Simulation summary

Calculations on Au on Ni's site in amorphous Ni60Nb40 (mean over sites) with PBEsol on r²SCAN geometries (remark: not checked against measurements; a learned potential made the glass; only 2 sites gave a value) yield an E_sub (vs. bulk Au and bulk Ni) of 0.68 eV. With HSE, we obtain for Mg on Al's site in rhombohedral LaAlO3 in R-3c (remark: a lower state may be missing; a charge may not be stable; not checked against measurements) an emission linewidth at room temperature for electron capture by the 0 charge state of 0.58 eV. With r²SCAN+rVV10, we obtain for polar orthorhombic (Pca21) HfO2 with Gd on 12.5% of the cation sites and compensating vacancies on 3.12% of the O sites ((111) film at +2% biaxial strain, one quasi-random Hf28Gd4O62 cell, uniform polarization reversal through the tetragonal structure) (remark: not checked against measurements; the tetragonal structure is distorted; the reversed state isn't stable) a barrier toward the tetragonal phase of 16.4 meV per formula unit. Calculations on an O atom (neighbours Ga at 1.90 Å (which has 4 O), Zn at 1.99 Å (3 O), Zn at 2.12 Å (4 O), Ga at 2.34 Å (4 O); 2.42 Å from the defect) at an O vacancy (charge +1; the missing O was bonded to 2 Ga and 1 Zn; nearest metals Ga at 1.7 Å, Zn at 1.7 Å, Ga at 2.9 Å, Ga at 3.1 Å and Ga at 3.3 Å) in amorphous mixed oxide of indium, gallium and zinc in the atomic proportions 1:4:1 with LAK on r²SCAN geometries (remark: not checked against measurements; a learned potential made the glass; this form is never the stable one in HSE06) yield a ¹⁷O isotropic hyperfine coupling constant of -156 MHz, a smallest-magnitude principal value of the ¹⁷O hyperfine tensor of -134 MHz, an intermediate-magnitude principal component of the oxygen-17 hyperfine interaction of -135 MHz and a largest-magnitude principal value of the ¹⁷O hyperfine tensor of -199 MHz. Calculations on B at an interstitial site in GaP (charge state +1, free-carrier scattering neglected, defect concentration 1 × 10²⁰ cm⁻³, T = 300 K, RTA) with PBEsol (partly with r²SCAN force constants) + T-matrix and Boltzmann transport (remark: the same calculation in r2SCAN missed its lab check on dopants that give free carriers; the defect's scattering is probably a little low; from a small supercell, whose images affect the defect strongly) yield a cut-off frequency below which phonon modes account for 50% of the lattice heat conduction of 1.8 THz and a phonon mean free path ℓ at which the normalised accumulated κ is 50% of 93 nm. With DD-PBE0 on HSE06 geometries, we obtain for a complex of a N dopant on an O site and a Zn dopant on an Al site in alpha-Al2O3 in R-3c (charge -1, spin 1/2, about C1 symmetry, nucleus: Al with 1 N at 1.86 Å and 5 O at 1.86 to 2.01 Å, 1.86 Å from the atom with the most spin) (remark: the isotropic part lacks core polarization) an a_iso(²⁷Al) of -33.6 MHz and a ²⁷Al anisotropic hyperfine constant b (A∥ = a + 2b) of 0.74 MHz. Calculations on the gas-phase protolysis MnCp2 + PH3 → Mn(PH2)Cp + CpH with transition-state theory with Eckart tunneling on ωB97M-V//ωB97X-D3(BJ) (remark: this method missed its lab check on rates; a ground state's spin is unsure) yield a log10 of the bimolecular rate constant in cm³/(molecule·s) at 100 °C (high-pressure limit) of -27.8, a log10 of the bimolecular rate constant in cm³/(molecule·s) at 200 °C (high-pressure limit) of -24.8, a log10 of the bimolecular rate constant in cm³/(molecule·s) at 300 °C (high-pressure limit) of -22.7 and a log10 of the bimolecular rate constant in cm³/(molecule·s) at 400 °C (high-pressure limit) of -21.2. With r²SCAN+rVV10, we obtain for the ligand transfer F* + AlCl(CH3)2 → Cl* + AlF(CH3)2, which hands Cl to a top Zr atom (originally bonded to 5 F and 3 O; already with 1 Cl in place of as many F) on fluorinated (-111) surface of monoclinic ZrO2 with 18.0 F atoms per nm² (1.33 nm² slab cell) (remark: not checked against measurements; the starting surface has a lower form; the surface is metastable, as it has a lower form) an energy of the most strongly bound state found relative to the separated reactants of -1.86 eV. With r²SCAN on HSE06 geometries, we obtain for a complex of an Al dopant on a Ge site and a P dopant on a Ge site in α-quartz GeO2 in P3121 (charge +1, spin 1/2, about C1 symmetry, nucleus: Ge with 4 O at 1.72 to 1.83 Å, 1.83 Å from the atom with the most spin) (remark: HSE06, which gave the structure, may spread the hole too far; the isotropic part lacks core polarization) an isotropic ⁷³Ge hyperfine constant of 12.6 MHz and a b(⁷³Ge) (hyperfine tensor with A∥ = a + 2b) of 0.35 MHz. With r²SCAN, we obtain for Mo_Ti at the coincidence-site interface between C54 TiSi2(001) and 3C-SiC(111) terminated by Si (substituting on the most open Ti site, one solute atom per 0.59 nm², matched at 3:7 surface cells, rotated by 10.7°, SiC strained by 1.6% and 1%, with a the shortest axis and c the longest) (remark: not checked against measurements; an idealized interface, with no sites tried inside the SiC) a ΔE_seg from a substitutional site in bulk TiSi2 (negative = attractive) of 0.46 eV. Calculations on layered hexagonal (held flat) Al0.67Sc0.33N with Ca on 4.17% of the cation sites and Ti on 4.17% of the cation sites (stress-free, one quasi-random Al28Sc16Ti2Ca2N48 cell) with GGA-PBEsol (remark: not checked against measurements) yield an energy relative to the wurtzite phase of 24.7 meV per formula unit. With PBEsol at r²SCAN's lattice, we obtain for a complex of a Hf dopant on a La site and a native O interstitial in hexagonal La2O3 in P-3m1 (charge -1, C3 but nearly C3v symmetry, local vibrational mode: the 3rd highest of 4, mostly of atoms other than the defect's O, 2-fold degenerate) (remark: its lab check passed, but had no case like this; the structure may be metastable in r2SCAN; may lie within the host's longitudinal optical band) a harmonic wavenumber of 542 1/cm.